Task: estimate the r²SCAN result for neutral v(Ge) (next to 4 Ge, 1 Nb, 1 Si and 4 W) in NbWGe₂Si₂ (#99) (24 atoms/cell).
Answer: average outward displacement of the defect's nearest neighbors -0.026 angstrom and largest displacement of a host atom 0.192 angstrom

Q: What does PBEsol give for the (101) surface of NbIr (P4/mmm) (6.9 Å film) (remark: doubtful: the cells may differ in a second way, such as a distortion that only some of them made, so their differences needn't come from the stated change)?
A: The vacuum work function is 4.8 eV.

Task: estimate the vdW-DF-cx result for Sb substituting for Se (next to 3 Sn) in SnPtS3Se (Cm) (1 in 6) (remark: doubtful: it includes the strain energy of another functional's geometry).
Answer: ΔE_sub 1.7 eV

Q: What does mTASK give for ZrPtAl (P-62m)?
A: The density of electronic states g(E) within roughly 0.4 eV on either side of the Fermi level is 0.500 states/eV per atom.